DFT results

We ran r2SCAN+rVV10 on one Ir adatom on the Cu(111) surface biaxially compressed by 1.5% and found that its d(ad–Cu), shortest, most stable site is 2.33 Å, its adatom height at the lowest-energy site, relative to the outermost atom of the clean surface is 1.77 Å, its q_Bader at the most stable adsorption site is -0.42 e and its unsigned Hirshfeld spin moment of the adatom in its ground-state adsorption site is 0.83 μ_B. When an In atom (with a share of the trapped electrons; neighbours O at 2.13, 2.18, 2.25 and 2.30 Å; nearest metal In at 2.84 Å; 4.41 Å from the defect) at interstitial H (charge -1; as a hydroxyl; nearest metals In at 2.4 Å, In at 2.5 Å, In at 2.8 Å, In at 2.9 Å and In at 2.9 Å) in amorphous In-Ga-Zn-O (In:Ga:Zn = 4:1:1) is calculated with HSE06 on r2SCAN geometries (remark: such values missed their lab check, which had only other elements; a learned potential made the glass; it may ionize in a larger cell; metals trap two of the electrons, and in HSE06 such forms are almost never as stable as charge +1; includes a lasting rearrangement of the glass), the ¹¹⁵In nuclear quadrupole coupling constant (C_Q) is 291 MHz and the η_Q is 0.60. We ran r2SCAN meta-GGA on Sn-doped GaN (P63mc, 1.39% of Ga sites substituted, 6.1×10²⁰ cm⁻³) (periodic array of neutral dopants, at the undoped r2SCAN lattice, no spin-orbit coupling) (remark: not checked against measurements) and found that its Fermi level relative to the conduction band minimum is 0.927 eV. We ran ωB97M-V//r2SCAN+rVV10 with a CCSD(T) cluster correction on the reaction O-H* + SiMe3(NMe2) → O-SiMe3* + HNMe2 (first ligand exchange) on dried amorphous SiO2, with strained, exposed Si and 1.4 free OH per nm² (1.45 nm² cell) (remark: not checked against measurements; one patch of a glass that a learned potential made) and found that its E_rxn (separated products vs. separated reactants) is -1.07 eV, its reaction energy excluding product desorption (separated reactants to adsorbed products) is -1.59 eV and its energy required to desorb the gaseous product is 0.52 eV.